First-principles data

Within HSE06 hybrid DFT, ZnCdGa4O8 (space group F-43m, no. 216) is found to have a calculated direct band gap of 3.751 eV.
TiO2 (space group P42/nmc) was studied in DFT (PBEsol), where its calculated VBM–CBM gap equals 2.4 eV. When TiO2 (phase not stated) is measured, the band gap is 3.1 eV (298 K).
Within DFT-LDA, Al3P2As (space group P3m1) (+6.75% shear strain between [1-100] and [11-20]) is found to have a ΔE vs. the undeformed cell of 14.64 meV/atom and a shear stress of 3.344 GPa.
Within DFT (PBE), barium aluminum tantalate (space group P4/mmm, no. 123) is found to have a calculated direct band gap of 1.343 eV.
SnPb3Se4 (space group Cmmm, no. 65) (+1.5% biaxial strain in (001), no Poisson relaxation) was studied in GFN1-xTB (tight binding), where its ΔE vs. the undeformed cell equals 7.716 meV/atom and its mean in-plane stress (negative in compression) equals 3.196 GPa.
Within DFT (PBE), BaCuGaP2 (space group I-4m2, no. 119) (shear strain of +2.25% between the [100] and [001] directions) is found to have a ΔE vs. the undeformed cell of 0.192 meV/atom and a shear stress of 0.257 GPa.
Within DFT-LDA, SnReSe4 (space group P2/m, no. 10) is found to have an electronic density of states near the Fermi level (within about 0.2 eV) of 0.835 states/eV per atom and a highest spin magnetic moment among all atomic sites of 0.026 μ_B.
MoReTe4 (space group P-6m2, no. 187) (4 GPa) was studied in optB88-vdW, where its electronic density of states near the Fermi level (within about 0.2 eV) equals 0.640 states/eV per atom.
Ni3Cu3Sn2 (space group R-3m, no. 166) was studied in DFT (PBE), where its cell parameter a equals 4.272 Å, its c-axis length equals 20.97 Å, its crystal density equals 9.083 g/cm³, its mean NN distance equals 2.559 Å, its minimum first-shell distance around Cu equals 2.513 Å and its longest Cu bond length in the first coordination shell equals 2.988 Å.
Within PBE+D3(BJ), Ga5Al3Se8 (space group P3m1, no. 156) (shear strain of +3.38% between the [1-100] and [0001] directions) is found to have a ΔE vs. the undeformed cell of 0.809 meV/atom and a shear stress of 0.318 GPa.
Ca2TiMnO6 (space group Fm-3m, no. 225) (lattice fixed to that of Sr2TiMnO6) was studied in PBE+U, where its highest spin magnetic moment among all atomic sites equals 2.788 μ_B.
B4PAsSb2 (space group P3m1, no. 156) was studied in PET-MAD-S 1.6 (machine-learned potential), where its volume equals 15 Å³/atom.